Within r²SCAN, the (0001) surface of D019 Co3Pt (P63/mmc) (8.2 Å film) is found to have an average distance from each atom to its closest neighbor of 2.452 Å, a separation of the film's two opposite outermost atomic planes of 6.279 Å and a min. internuclear distance of 2.410 Å.